Computed values

Formula	Symmetry	System	Functional	Remark	Result
extra Cu atom in fluorosilicate glass (SiOF) with 7% F	-	charge 0, mean over cells' lowest sites	DFT (r2SCAN)	not checked against measurements; the glass is a bond-switching model	formation energy with μ_Cu = E(bulk Cu) 3.60 eV; formation energy with μ_Cu set to the energy of an isolated Cu atom -0.29 eV
TiC (titanium(IV) carbide)	Fm-3m	Zn$_\text{C}$, rich limits set by the pure elements or spontaneous vacancies, ignoring other compounds	DFT (r2SCAN)	not checked against measurements	defect formation energy of dissolved Zn, Ti-rich chemical potentials, bulk Zn reference 2.79 eV; defect formation energy of dissolved Zn, C-rich chemical potentials, bulk Zn reference 3.60 eV
TiAl$_{3}$ (titanium trialuminide)	I4/mmm	Ag$_\text{Al}$, the lowest of the inequivalent sites	RPBE on r2SCAN geometries	not checked against measurements	Ag impurity formation energy, referenced to bulk Ag and bulk Al 1.00 eV
V (vanadium metal)	Im-3m	one carbon atom captured by a single vacancy, C next to 6 V, including the vacancy's formation, C taken from CH4 with release of H2	DFT (r2SCAN)	not checked against measurements; run without spin, though r2SCAN would give the crystal moments	solution energy without ZPE correction 2.34 eV; zero-point-corrected energy of solution ΔE$_{sol}$ 1.79 eV
HfN (hafnium(III) nitride)	Fm-3m	Mo$_\text{i}$	RPBE on r2SCAN geometries	not checked against measurements	heat of solution of Mo from bulk molybdenum 10.01 eV
TiSi$_{2}$ (titanium disilicide)	Fddd	Co$_\text{Si}$, rich limits set by the pure elements or spontaneous vacancies, ignoring other compounds	optB86b-vdW on r2SCAN geometries	not checked against measurements	defect formation energy of dissolved Co, Ti-rich chemical potentials, bulk Co reference 0.58 eV; defect formation energy of dissolved Co, Si-rich chemical potentials, bulk Co reference 1.41 eV
excess Ni atom in non-crystalline SiO$_{2}$	-	charge -1, Fermi level at mid-gap, mean over cells' lowest sites	PBEsol on r2SCAN geometries	not checked against measurements; a learned potential made the glass	formation energy with μ_Ni = E(bulk Ni) 4.91 eV; formation energy with μ_Ni set to the energy of an isolated Ni atom -0.55 eV
Hf (hafnium metal)	P6$_{3}$/mmc	O$_\text{i}$, most stable site, O next to 6 Hf, O taken from H2O with release of H2	r2SCAN+rVV10 on rescaled r2SCAN geometries	the same calculation in r2SCAN missed its lab check on heats of solution	solution energy without ZPE correction -3.66 eV; solution energy E$_{sol}$ with r²SCAN ZPE -3.89 eV
excess Cu atom in non-crystalline Si$_{2}$N$_{2}$O	-	charge +2, Fermi level at mid-gap, mean over cells' lowest sites	DD-PBE0 on r2SCAN geometries	not checked against measurements; a learned potential made the glass; the guest binds to a flaw of the glass in some cells; the glass settled further in some cells	formation energy with μ_Cu set to the energy of an isolated Cu atom 0.53 eV
excess Rh atom in non-crystalline TaB$_{2}$	-	relaxed from the largest voids, mean over sites	DFT (r2SCAN)	not checked against measurements; a learned potential made the glass	formation energy with μ_Rh = E(bulk Rh) -0.06 eV
W (wolfram)	Im-3m	one nitrogen atom captured by a single vacancy, N next to 5 W, including the vacancy's formation, N taken from N2 gas	PBEsol on rescaled r2SCAN geometries	not checked against measurements	solution energy without ZPE correction 2.00 eV; solution energy E$_{sol}$ with r²SCAN ZPE 2.02 eV
borophosphosilicate glass (BPSG) with 3 B and 2 P atoms per 14 Si atoms (Si$_{28}$B$_{6}$P$_{4}$O$_{75}$ cell)	-	one Xe atom, at one cell's lowest site, centred 2.86 Å from the nearest atom of the undisturbed glass, closest contact Xe to O 3.22 Å	rev-vdW-DF2 on r2SCAN+rVV10 geometries	not checked against measurements; the glass is a bond-switching model	E(host + dissolved gas) − E(host) − E(free gas) 0.05 eV
OH-containing amorphous SiO$_{2}$ (OH/Si molar ratio 1/6, cell composition Si$_{36}$O$_{75}$H$_{6}$)	-	one NH3 molecule, at one cell's lowest site, centred 2.25 Å from the nearest atom of the undisturbed glass, closest contact N to H 1.60 Å	r2SCAN on r2SCAN+rVV10 geometries	not checked against measurements; the glass is a bond-switching model	E(host + dissolved gas) − E(host) − E(free gas) -0.64 eV
ScAl intermetallic	Pm-3m	O$_\text{i}$, most stable site, O next to 2 Al and 4 Sc, O taken from O2 gas	DFT (r2SCAN)	not checked against measurements	solution energy without ZPE correction -4.93 eV; zero-point-corrected energy of solution ΔE$_{sol}$ -4.90 eV
TaB$_{2}$ (tantalum diboride)	P6/mmm	Co$_\text{i}$	DFT (r2SCAN)	not checked against measurements; the ideal crystal is unstable in this method; it pushes an atom of B off its site	heat of solution of Co from bulk cobalt 4.09 eV
Cu (copper)	Fm-3m	Ti$_\text{Cu}$	PBEsol on r2SCAN geometries	not checked against measurements	heat of solution of Ti from bulk titanium 0.15 eV